Formula & System & Theory & Remark & Valence band offset, E_VBM(Si) − E_VBM(a-SiO₂) [eV] & Electron barrier height from the Si CBM to the amorphous SiO₂ CBM [eV] \\
\hline
stack of SiO2 on Si(001) (model 3) & heterointerface 1 & HSE06 & one small model of the interface; this method missed its lab check & 3.43 & 2.92 \\
a stack of HfO2/SiO2 on Si(110) & interface 4, the lower (110) face of Si against SiO2 & HISS & one small model of the interface; the same calculation in HSE06 missed its lab check & 4.08 & 3.06 \\